Calculated properties

Calculations on Pt3In4 [R-3m, #166] with HSE06 yield a calculated energy band gap of 0.0 eV.
With TPSSh, we obtain for ordered SrSe0.25Te0.75 [Cmmm, #65] (on the lattice of Ca4SeTe3) a calculated energy band gap of 1.9 eV.